Computed values

Calculations on SiF2/α-quartz SiO2(0001), geminal silanol density 9.7 nm⁻² (non-dissociative adsorption, θ = 0.70 nm⁻²) with r²SCAN+rVV10 yield a deformation energy of the substrate of 0.38 eV, a distortion energy of the adsorbate, E_dist,ads of 0.09 eV, an interaction energy of adsorbate and substrate frozen in their adsorbed geometries of -1.18 eV, an Ec^nl contribution to E_ads of -0.17 eV, a change in zero-point energy upon adsorption of 0.04 eV and a highest-frequency harmonic mode of the adsorbate of 771 cm⁻¹.
Calculations on benzotriazole adsorbed on Si(100)-(2×1), with one OH and one H on each dimer, and every OH on the same side of the row (non-dissociative adsorption, θ = 0.85 nm⁻²) with r²SCAN+rVV10 yield a deformation energy of the substrate of 0.23 eV, a distortion energy of the adsorbate, E_dist,ads of 0.03 eV, an interaction energy of adsorbate and substrate frozen in their adsorbed geometries of -1.15 eV and an Ec^nl contribution to E_ads of -0.33 eV.
With r²SCAN+rVV10, we obtain for SiI4 on fluorinated alpha-Al2O3(0001) with 15.3 bridge-bonded F per nm² (non-dissociative adsorption, θ = 0.73 nm⁻²) a deformation energy of the substrate of 0.00 eV, a distortion energy of the adsorbate, E_dist,ads of 0.00 eV, an interaction energy of adsorbate and substrate frozen in their adsorbed geometries of -0.43 eV, an Ec^nl contribution to E_ads of -0.37 eV, a change in zero-point energy upon adsorption of 0.01 eV and a highest-frequency harmonic mode of the adsorbate of 405 cm⁻¹.